First-principles data

Task: estimate the PBE+U result for GdHfMn4 (space group P63/mmc).
Answer: average volume per atom 15.7 Å³ per atom